Simulation summary

Within r²SCAN, cleavage along a (0001) plane doped with Ta at Ru sites in Ru [P63/mmc] (Ta coverage of the plane 15.79 atoms nm⁻² or 1 per primitive 1×1 cell, no net cell charge, cleavage through a 2.13 Å interlayer gap) (remark: this method missed its lab check; may be of another magnetic state) is found to have a segregation energy per Ta atom from the bulk to the relaxed fracture surface (negative for an embrittler) of 0.05 eV and a relative change in relaxed work of separation with respect to the pure crystal of 2.2 %.